ordered Si₀.₅Ge₀.₅O₂ in No. 109 / PBEsol / lowest optical phonon at the zone centre (negative if imaginary): 183.0 cm⁻¹ / mean lattice thermal conductivity at 300 K: 30.16 W/(m K) / lattice thermal conductivity across the c axis at 300 K: 26.39 W/(m K) / lattice thermal conductivity along the c axis at 300 K: 37.70 W/(m K) / mean lattice thermal conductivity at 300 K with a single isotope of each element: 31.28 W/(m K)
SrNiTeO6 in P312, +1.2% biaxial strain in the (0001) plane / r²SCAN / lowest optical phonon at the zone centre (negative if imaginary): 125.1 cm⁻¹ / mean electronic relative permittivity: 4.825 / long-wavelength refractive index (mean over directions): 2.196